First-principles data

## tetragonal Cu₂ZnSnSe₄ (space group I4̄2m, No. 121), Mn-for-Cu substitution (Mn_{Cu}), substitution level 1/8
DFT (LDA) results
remark: doubtful: the moment doesn't fit the electron count, so bands are partly filled on this k-mesh
calculated gap between filled and empty levels: 0.000 eV

## monoclinic Ba₂V₃O₉ (space group P2₁, No. 4), Hf-for-vanadium substitution (Hf_{V}) (site 3 of 3), substitution level 1/6
DFT-HSE06 results
calculated gap between filled and empty levels: 3.474 eV
net spin moment of the cell: 1 μB

## hexagonal MgMoN₂ (space group P6₃/mmc, No. 194), Sr-for-Mo substitution (Sr_{Mo}), substitution level 1/8
DFT-HSE06 results
calculated gap between filled and empty levels: 0.000 eV

## monoclinic SnSi₂N₄ (space group Pm, No. 6), Cr-for-Si substitution (Cr_{Si}) (site 3 of 4), substitution level 1/8
DFT-PBEsol results
calculated gap between filled and empty levels: 0.209 eV

## elpasolite Cs₂NaLaCl₆, Te-for-Cl substitution (Te_{Cl}), substitution level 1/18
DFT-r2SCAN results
remark: doubtful: the cell's symmetry or starting geometry may have kept it from a lower structure
calculated gap between filled and empty levels: 0.000 eV

## Hf3PtSe8 (space group C2/m), neutral Hf vacancy (site 1 of 2), 36-atom cell
HSE06+D3(BJ) results
calculated gap between filled and empty levels: 0.624 eV

## rhombohedral ordered In₀.₈₇₅Ga₀.₁₂₅As₀.₆₂₅Sb₀.₃₇₅ (space group R3m, No. 160), neutral Ga-on-In antisite defect (Ga_{In}) (site 1 of 7), 48-atom supercell
DFT-PBEsol results
remark: doubtful: it relaxed to a cell whose proportions differ from the given one's by over 8%
calculated gap between filled and empty levels: 0.000 eV

## triclinic MgFePO₅ (space group P1, No. 1)
optB88-vdW results
calculated gap between filled and empty levels: 0.053 eV

## monoclinic CaAs₂ (space group P2₁/m, No. 11), S-for-As substitution (S_{As}) (site 2 of 2), substitution level 1/16
DFT-PBEsol results
calculated gap between filled and empty levels: 0.000 eV

## monoclinic ordered Hg₀.₂₅Zn₀.₇₅S₀.₇₅Te₀.₂₅ (space group Cm, No. 8), neutral Hg vacancy (V_{Hg}), 32-atom supercell
RS-DDH results
calculated gap between filled and empty levels: 0.000 eV

## rock-salt SnTe (space group Fm3̄m, No. 225), vanadium-for-Sn substitution, substitution level 1/16
DFT-HSE06 results
calculated gap between filled and empty levels: 0.092 eV
net spin moment of the cell: 3 μB
largest spin moment on one atom: 2.877 μB

## tetragonal KBrF₄ (space group I4/mcm, No. 140), O-for-F substitution (O_{F}), substitution level 1/16
GW (G₀W₀@r2SCAN) results
calculated gap between filled and empty levels: 4.806 eV